| formula | symmetry | case | theory | total magnetization of the cell [μB] | largest atomic spin magnetic moment [μB] | maximum absolute local orbital moment [μB] |
|---|---|---|---|---|---|---|
| LaAgSeTe | P2₁/c, No. 14 | substitutional Co on the Ag site, 25% Co | PBEsol+SOC | 1.991 | 1.734 | 0.204 |